Simulation summary

tetragonal Ta4MoC4 (I4/m); DFT-r2SCAN; average interband ε₂ between 800 and 2500 nm 40
Sr4Pd5ZnP6 (Immm); DFT-r2SCAN; average interband ε₂ between 800 and 2500 nm 19
Ti3Rh4In (Pmma); DFT-r2SCAN; average interband ε₂ between 800 and 2500 nm 36
tetragonal Y2Ir4InSn3 (P-4m2); DFT-r2SCAN; average interband ε₂ between 800 and 2500 nm 31
monoclinic Ca5YTe6 (C2/m); r²SCAN+rVV10; average interband ε₂ between 800 and 2500 nm 0.17
monoclinic ScHf3Si4 (Pm); DFT-r2SCAN; average interband ε₂ between 800 and 2500 nm 34
Ag6InGa (P4/mmm); DFT-r2SCAN; average interband ε₂ between 800 and 2500 nm 25
orthorhombic Pd8Al2Sn (Immm); DFT-r2SCAN; average interband ε₂ between 800 and 2500 nm 35
tetragonal FeRh2Pt (I-4m2); DFT-r2SCAN; average interband ε₂ between 800 and 2500 nm 67
monoclinic Zr2Sn3 (C2/m); DFT-r2SCAN; average interband ε₂ between 800 and 2500 nm 38
orthorhombic HfZrRh (Cmcm); DFT-r2SCAN; average interband ε₂ between 800 and 2500 nm 38
orthorhombic Ni5PtZn2 (Cmmm); DFT-r2SCAN; average interband ε₂ between 800 and 2500 nm 47
tetragonal Y3Rh4B4C3 (I4/mmm); DFT-r2SCAN; average interband ε₂ between 800 and 2500 nm 24
Sc3Rh2Si4 (C2/m); DFT-r2SCAN; average interband ε₂ between 800 and 2500 nm 31
tetragonal PrMo2Si2C (P4/mmm); DFT-r2SCAN; average interband ε₂ between 800 and 2500 nm 30
tetragonal HfTiRh2 (P4/mmm); DFT-r2SCAN; average interband ε₂ between 800 and 2500 nm 34
tetragonal DyCuSb2 (P4/nmm); DFT-r2SCAN; average interband ε₂ between 800 and 2500 nm 17
Zr3C2 (P-3m1); DFT-r2SCAN; average interband ε₂ between 800 and 2500 nm 31
HfIn (P4/mmm); DFT-r2SCAN; average interband ε₂ between 800 and 2500 nm 16
tetragonal La2Y4Sb3N2 (I4/mmm); r²SCAN+rVV10; average interband ε₂ between 800 and 2500 nm 12
orthorhombic Pt8Au (Immm); DFT-r2SCAN; average interband ε₂ between 800 and 2500 nm 54
hexagonal YbGa2 (P6/mmm); DFT-r2SCAN; average interband ε₂ between 800 and 2500 nm 33
monoclinic Ba2Pd6Bi (C2/m); DFT-r2SCAN; average interband ε₂ between 800 and 2500 nm 25
Sc3Ni2Ga (P4/mmm); DFT-r2SCAN; average interband ε₂ between 800 and 2500 nm 23
monoclinic Ir2Ga9 (Pc); DFT-r2SCAN; average interband ε₂ between 800 and 2500 nm 32
CaRu2Ge2 (Fddd); DFT-r2SCAN; average interband ε₂ between 800 and 2500 nm 21
Mg2FeCo3 (R-3m); DFT-r2SCAN; average interband ε₂ between 800 and 2500 nm 39
Sc6SbP2S3 (C2/m); DFT-r2SCAN; average interband ε₂ between 800 and 2500 nm 13
SrAlSn2 (P21/m); DFT-r2SCAN; average interband ε₂ between 800 and 2500 nm 13
Bi2Te3-type In2Te3; r²SCAN+rVV10; average interband ε₂ between 800 and 2500 nm 11
monoclinic Sb3Se4 (C2/m); r²SCAN+rVV10; average interband ε₂ between 800 and 2500 nm 19
trigonal ScHf3C2Se2 (P3m1); DFT-r2SCAN; average interband ε₂ between 800 and 2500 nm 21